Computed values

formula; system; theory; remark; binding energy Eb of the zinc 2p3/2 level with respect to the vacuum level of the surface without adsorbates (calibrated to one measured line) [eV]
wurtzite (B4) ZnO with a bare (101̄0) surface; "surface Zn atom (bonded to 3 O, and to F of the adsorbate; level with the adsorbate-free surface's top heavy atom) beside intact adsorbed MoF6, coverage 0.75 per nm²"; PBEsol ΔSCF on r2SCAN+rVV10 geometries; "its lab check passed, but had no case like this; its calibration, in a metal, may not carry over; at best metastable, as a reacted form is lower; a bond of the surface opens"; 1026.71